Simulation summary

Compound & System & Functional & Remark & log10 of net reaction events per site per second at 150 °C, disregarding competing reactions & log10 of net reaction events per site per second at 250 °C, disregarding competing reactions & log10 of net reaction events per site per second at 350 °C, disregarding competing reactions \\
\hline
clean (111) surface of copper & reaction Ru(chd)(CO)3 → Ru(chd)(CO)2* + CO* (Ru(chd)(CO)3 = tricarbonyl(1,3-cyclohexadiene)ruthenium) at a full inhibitor layer of butanethiol (bound by BuSH → C4H9S* + ½ H2; 6.1 per nm²), less one molecule per cell,, 1.48 nm² cell, gas at 10 Pa & transition-state theory on optB88-vdW//r2SCAN+rVV10 & not checked against measurements; the product can fall back, so it assumes a further step that takes 1 s; with estimated vibrations & -39.8 & -34.9 & -31.6 \\